Computed values

* La2Cr2C3 [#12]: DFT (PBEsol) formation energy per atom -0.22 eV/atom
* Ti6CSe2 [#12], (001) plane strained biaxially by -1.2%: r2SCAN meta-GGA average volume per atom 14.7 A^3/atom
* Hf3C2 [#127]: optB88-vdW (remark: doubtful) N(E) within ~0.2 eV of EF 0.619 states/eV per atom
* SrAu4Bi4 [I4/m]: HSEsol N(E) within ~0.2 eV of EF 0.253 states/eV per atom
* GeP4S7 [#164]: rev-vdW-DF2 average volume per atom 18.4 A^3/atom
* 1T-NbS2 [P-3m1]: GFN1-xTB (tight binding) N(E) within ~0.2 eV of EF 1.100 states/eV per atom, ⟨vF⟩ 2.099 10⁵ m/s
* GdSb2O4Cl [P4/mmm]: MACE-MPA-0 (machine-learned potential) lowest zone-center optical phonon frequency (negative if imaginary) 67.48 cm⁻¹
* C7H3ClN2O2 [#2], 4.5 GPa: r2SCAN+D3(BJ) longest H bond length in the first coordination shell 1.080 Å, volumetric change -17.70 %
* WTiSi2C4 [#156], P3m1 ordered phase, 20% dissimilar pairs: rSCAN (remark: doubtful: the average over energy may be far from the value at the Fermi level itself, and can even change the other way) N(E) within ~0.4 eV of EF 0.270 states/eV per atom
* Ge4SOTe2 [#42]: PET-MAD-S 1.6 (machine-learned potential) average volume per atom 26.8 A^3/atom
* Ta6S [#2]: HSE06 hybrid DFT calculated band gap Eg 0.00 eV
* SrGaBO4 [#62]: revTPSS average electron effective mass 0.41 m_e
* Bi3In3ZrTe8 [#166]: DFT (PBEsol) elastic tensor component C44 32.03 GPa, νH 0.244, polycrystalline longitudinal sound velocity 2.941 km/s, shear sound speed (polycrystalline) 1.712 km/s, Debye temperature (elastic) 175.7 K
* K2CaMnV2O8 [#164]: N12 calculated band gap Eg 1.60 eV
* Ta3Mn8Mg [#156], lattice fixed to that of Ta3Mn8Zn: HSEsol N(E) within ~0.4 eV of EF 0.440 states/eV per atom, spin polarisation near the Fermi level -2.38 %, maximum local spin moment 2.720 μB
* N2O [#62], 8 GPa: HSE06+D3 average electron effective mass 1.64 m_e